Computed values

According to mBEEF, Cu5Pt4 [I4/mmm, no. 139] has a density of states within about 0.4 eV of the Fermi level of 0.738 states/eV per atom.
At the vdW-DF-cx level, SnRh6Mg5(010) surface [Cmmm, no. 65] (slab thickness = 13.1 Å) (remark: doubtful: it includes the strain energy of another functional's geometry) shows a surface energy of 1.92 J/m².
According to HSE, the (001) surface of NaRhF6 [Fm-3m] (12.5 Å film) has a net moment of 0.25 μB per atom.
At the HSE level, Zr2Nb2BiSb [Cmcm] shows a density of states within about 0.4 eV of the Fermi level of 0.420 states/eV per atom and a highest zone-centre vibration of the computed cell of 246.2 cm⁻¹.
At the HSE level, Cl replacing N (site 4 of 4) in Ta3Ti5N4 [P4mm, no. 99] (1 in every 16 substituted) (remark: doubtful: it includes the strain energy of another functional's geometry) shows a substitution energy of 4.98 eV.
At the MACE-MPA-0 (machine-learned potential) level, Mn substituting for Ag in Na2AgSbCl6 [R3] (1 in 4) shows a substitution energy of -0.48 eV.
At the HSE level, Zn2Cd2MgSe5 [R3m, no. 160] shows a calculated widest gap near the Fermi level of 1.859 eV and a calculated gap between filled and empty levels of 1.859 eV.
According to r²SCAN, Sn3Si4C3 [Cm] has a lattice constant a of 20.27 Å, a lattice constant b of 3.291 Å, a lattice constant c of 5.077 Å, a density of 5.093 g/cm³, a mean distance to the nearest neighbour of 2.083 Å and a β of the conventional cell of 103.8 °.